First-principles data

At the DFT (PBEsol) level, a neutral Pd-on-Pt antisite in MgPtPdAg (Pmmm) (32-atom cell) shows a D(E) averaged from about 0.4 eV below to about 0.4 eV above E_F of 0.427 states/eV per atom.
According to r²SCAN+SOC, a neutral vacant Te site (site 1 of 2) in Y₈SiBi₃Te₄ (R3̄m, no. 166) (32-site supercell) has a D(E) averaged from about 0.4 eV below to about 0.4 eV above E_F of 0.438 states/eV per atom.
At the HISS+SOC level, a sheet of BiTe2Br4 (P-1) (1 layer) shows an ionization energy of 7.5 eV.
According to HSE06 hybrid DFT, the (100) surface plane of Ag₈Au₃ (C2/m, no. 12) (8.7 Å slab) has a work function φ of 4.1 eV.